| Formula | Case | Theory | Remark | Result |
|---|---|---|---|---|
| amorphous In-Ga oxide (In:Ga = 1:2) | Ga atom (bonded to 4 O; 3.57 Å from the defect) at an O vacancy holding one H (charge -1; as H on metal; the missing O was bonded to 2 In and 2 Ga; nearest metals In at 1.8 Å, Ga at 2.0 Å, In at 2.1 Å, Ga at 2.5 Å and Ga at 3.7 Å) | DFT-r2SCAN | such values missed their lab check; a learned potential made the glass; metals trap two of the electrons, and in HSE06 such forms are almost never as stable as charge +1 | ⁷¹Ga quadrupole coupling C_Q (eQV_zz/h) -15.7 MHz; η_Q 0.38 |
| Ga-Zn-O in the amorphous phase (Ga:Zn at. ratio 1:1) | Ga atom (bonded to 4 O; 3.05 Å from the defect) at an O vacancy holding two H (charge +2; as one H on metal and a hydroxyl; the missing O was bonded to 1 Ga and 2 Zn; nearest metals Ga at 1.7 Å, Zn at 2.1 Å, Zn at 2.1 Å, Zn at 2.9 Å and Zn at 3.8 Å) | LAK on r2SCAN geometries | such values missed their lab check; a learned potential made the glass | ⁷¹Ga quadrupole coupling C_Q (eQV_zz/h) 11.3 MHz |